amorphous InGaZnO4, Ga atom (bonded to 4 O; 3.27 Å from the defect) at an O vacancy (charge 0; the missing O was bonded to 1 Ga and 2 Zn; nearest metals Zn at 1.6 Å, Ga at 1.7 Å, Zn at 1.8 Å, Zn at 2.7 Å and Zn at 3.3 Å) by HSE06 on r2SCAN geometries (remark: such values missed their lab check; a learned potential made the glass) => quadrupole coupling C_Q of ⁷¹Ga -24.1 MHz
amorphous GaZnO_x (Ga/Zn = 2/1), Ga atom (bonded to 4 O; 3.78 Å from the defect) at an O vacancy (charge +2; the missing O was bonded to 3 Ga; nearest metals Ga at 2.0 Å, Ga at 2.2 Å, Ga at 2.4 Å, Zn at 3.1 Å and Ga at 3.1 Å) by LAK on r2SCAN geometries (remark: such values missed their lab check; a learned potential made the glass) => quadrupole coupling C_Q of ⁷¹Ga -19.7 MHz
Ga2O3 in the amorphous state, Ga atom (bonded to 5 O; 3.71 Å from the defect) at an O vacancy (charge 0; the missing O was bonded to 3 Ga; nearest metals Ga at 1.5 Å, Ga at 1.6 Å, Ga at 2.5 Å, Ga at 3.3 Å and Ga at 3.3 Å) by HSE06 on r2SCAN geometries (remark: such values missed their lab check; a learned potential made the glass) => quadrupole coupling C_Q of ⁷¹Ga -26.4 MHz